Calculated properties

## Mn2CuSn intermetallic (space group Ama2, orthorhombic), (1 0 0) surface plane, slab thickness = 4.3 Å
PET-OMat-S (machine-learned potential) results
E_surf: 0.98 J m⁻²

## TaNb intermetallic (space group Cmmm, orthorhombic), (0 1 0) surface plane, slab thickness = 9.3 Å
GGA-PBE results
remark: doubtful: it includes the strain energy of another functional's geometry
E_surf: 2.18 J m⁻²

## Pt2Mo-type Ni2V (space group Immm, orthorhombic), (0 0 1) surface plane, slab thickness = 15.0 Å
MACE-MPA-0 (machine-learned potential) results
E_surf: 2.63 J m⁻²

## δ-Ni2Al3, (0001) surface plane, slab thickness = 4.9 Å
PET-OMat-S (machine-learned potential) results
E_surf: 1.58 J m⁻²

## HfSiO4 (hafnium silicate) (space group I-4m2, tetragonal), (1 0 0) surface plane, slab thickness = 7.5 Å
GGA-PBE results
E_surf: 0.72 J m⁻²

## indium gallium aluminum antimonide In2Ga2AlSb5 (space group R3m, rhombohedral), (11-20) surface plane, slab thickness = 6.8 Å
PET-MAD-S 1.6 (machine-learned potential) results
E_surf: 0.54 J m⁻²

## indium aluminum nitride InAlN2 (space group I-42d, tetragonal), (1 1 0) surface plane, slab thickness = 6.6 Å
PET-MAD-S 1.6 (machine-learned potential) results
E_surf: 1.92 J m⁻²

## B2 GaCo, (1 1 0) surface plane, slab thickness = 6.1 Å
GGA-PBE results
E_surf: 1.48 J m⁻²

## SrCd2As2 (space group P-3m1), (0001) surface, 14.7 Å film
revTPSS results
remark: doubtful: it includes the strain energy of another functional's geometry
E_surf: 0.51 J m⁻²

## rock-salt niobium carbide, (0 0 1) surface plane, slab thickness = 13.4 Å
r2SCAN meta-GGA results
remark: doubtful: it includes the strain energy of another functional's geometry
E_surf: 1.39 J m⁻²
expt.: NbC (Fm-3m): mean surface energy = 2.35 J/m²

## TaNbBi2 (space group Imm2), (010) surface, 5.8 Å film
DFT-LDA results
remark: doubtful: it includes the strain energy of another functional's geometry
E_surf: 1.25 J m⁻²

## matlockite-type lanthanum oxychloride, (1 0 0) surface plane, slab thickness = 8.1 Å
GGA-PBE results
remark: doubtful: it includes the strain energy of another functional's geometry
E_surf: 0.70 J m⁻²

## CdIn3 intermetallic (space group P63/mmc, hexagonal), (0001) surface plane, slab thickness = 13.5 Å
PET-OMat-S (machine-learned potential) results
E_surf: 0.24 J m⁻²

## α-tantalum, (1 1 0) surface plane, slab thickness = 13.9 Å
r2SCAN meta-GGA results
remark: doubtful: it includes the strain energy of another functional's geometry
E_surf: 2.53 J m⁻²
expt.: Ta (Im-3m): mean surface energy = 2.5 J/m² (solid-vapor, at the melting point)

## rutile VO2 (space group P42/mnm), (001) surface, 4.3 Å film
rev-vdW-DF2 results
remark: doubtful: it includes the strain energy of another functional's geometry
E_surf: 1.72 J m⁻²

## anatase hafnium oxide (space group I41/amd, tetragonal), (1 0 0) surface plane, slab thickness = 6.0 Å
GGA-PBE results
remark: doubtful: it includes the strain energy of another functional's geometry
E_surf: 1.05 J m⁻²